When the (010) face of ZrRhGe (space group No. 62) (6.0 Å film) is calculated with DFT (r2SCAN) (remark: doubtful: the cells may differ in a second way, such as a distortion that only some of them made, so their differences needn't come from the stated change), the density of states within about 0.2 eV of the Fermi energy is 0.562 states/eV per atom.